Task: estimate the DFT (PBEsol) result for Fr2Na3Cl5 (space group C2/m).
Answer: mean separation ⟨d⟩ between chlorine and its 2 closest neighbors 2.770 Å

Task: estimate the r²SCAN+rVV10 result for Pb₂CdO₂Cl₂ (space group C2/m, no. 12).
Answer: mean separation ⟨d⟩ between chlorine and its 2 closest neighbors 2.731 Å

Task: estimate the r2SCAN meta-GGA result for RbScGeBr₂Cl₄ (space group C2, no. 5).
Answer: mean separation ⟨d⟩ between chlorine and its 2 closest neighbors 2.578 Å and mean separation ⟨d⟩ between bromine and its 2 closest neighbors 2.736 Å